1. AuCd-type MoIr: r2SCAN (remark: without LO-TO splitting) highest optical phonon frequency at Γ 222 1/cm
2. Y₂RhPd [Fm-3m, cubic]: HSEsol computed band gap Eg 0.00 eV